Simulation summary

tetragonal LaCu2F8 [I422] by LDA -> near-Fermi-level density of states (DOS, window half-width ≈ 0.4 eV) 0.255 states/eV per atom, DOS spin polarization near E_F 93.23 %, largest atomic spin magnetic moment 0.346 Bohr magnetons
Sc4Ge3 [I-43d], Sn substituting for Ge, 8.33% Sn by r2SCAN -> near-Fermi-level density of states (DOS, window half-width ≈ 0.4 eV) 0.485 states/eV per atom
WAs2 [C2/m], neutral K interstitial, 36-atom cell, As-rich by optPBE-vdW (remark: doubtful: it includes the strain energy of another functional's geometry) -> formation energy 8.30 eV
Cr3Ru [P4/mmm], (110) surface, 6.0 Å film by PBEsol (remark: doubtful) -> surface formation energy 3.24 J m-2
Ba2RuRhGe2 [P-4m2], Ni substituting for Rh, 1 in 4 by HSE06 (remark: doubtful: it relaxed to a cell whose proportions differ from the given one's by over 8%) -> near-Fermi-level density of states (DOS, window half-width ≈ 0.4 eV) 0.539 states/eV per atom
trigonal Rb2LiAlF6 [P-3m1], (11-20) surface, 5.9 Å film by r2SCAN+SOC -> electron affinity χ 0.91 eV
tetragonal YSc2Ir3 [P4/mmm], (110) surface, 4.6 Å film by r2SCAN -> surface formation energy 1.63 J m-2
WMo3Ru4 [P-6m2] by vdW-DF3-opt1 -> near-Fermi-level density of states (DOS, window half-width ≈ 0.2 eV) 0.895 states/eV per atom
trigonal Mg2Ga [P31m], V_{Mg}⁰ defect (13-fold site), 54-atom cell, Ga-rich by PBEsol -> formation energy 0.78 eV
monoclinic Cd2SnBr6 [C2/m], Al_{Cd} defect, 1 in 8 by HSE06+D3(BJ) (remark: doubtful: a missing or small moment may come from starting with too little spin, or none) -> calculated maximum gap around the Fermi energy 1.787 eV, calculated highest occupied to lowest unoccupied eigenvalue gap 0.000 eV
rhombohedral PtAg2Cu3 [R3m], (11-20) surface, 4.1 Å film by HSE06 -> calculated VBM–CBM gap 0.00 eV
tetragonal MgZr2Pt [P4mm], (110) surface, 9.4 Å film by r2SCAN -> nearest-neighbor distance averaged over all atoms 2.805 Å, slab thickness d between the centres of the outermost atoms 7.233 Å, minimum atomic pair distance r_min 2.686 Å